DFT-PBEsol run on cubic NiGe (nickel germanide) in P2₁3, #198 finished: wavenumber of the lowest-lying optical phonon at the Brillouin zone centre (negative if imaginary) = 82.39 cm^-1
DFT-PBEsol run on In2Al2N3As in Pmm2 finished: wavenumber of the lowest-lying optical phonon at the Brillouin zone centre (negative if imaginary) = 66.46 cm^-1
PET-OMat-S (machine-learned potential) run on rhombohedral WNbTa₂C₃ in R3m, #160 finished: wavenumber of the lowest-lying optical phonon at the Brillouin zone centre (negative if imaginary) = 50.65 cm^-1
DFT-PBEsol run on orthorhombic Ga₂AlCa in Cmcm, #63 finished: wavenumber of the lowest-lying optical phonon at the Brillouin zone centre (negative if imaginary) = 78.54 cm^-1
DFT-r2SCAN run on tetragonal Al₃N₂As in I4̄m2, #119, using the Al₃N₂P cell parameters finished: wavenumber of the lowest-lying optical phonon at the Brillouin zone centre (negative if imaginary) = 144.2 cm^-1
DFT-HSE06 run on orthorhombic Au₂RbCsO₄ in Amm2, #38, 3 GPa finished: wavenumber of the lowest-lying optical phonon at the Brillouin zone centre (negative if imaginary) = 52.35 cm^-1
DFT-HSE06 run on RbHgAlF6 in P312, on the lattice of RbHgGaF6 finished: wavenumber of the lowest-lying optical phonon at the Brillouin zone centre (negative if imaginary) = 63.03 cm^-1
DFT-HSE06 run on tetragonal Sn₂V₂Y in I4/mmm, #139, using the YV₂Ge₂ cell parameters finished: wavenumber of the lowest-lying optical phonon at the Brillouin zone centre (negative if imaginary) = 81.69 cm^-1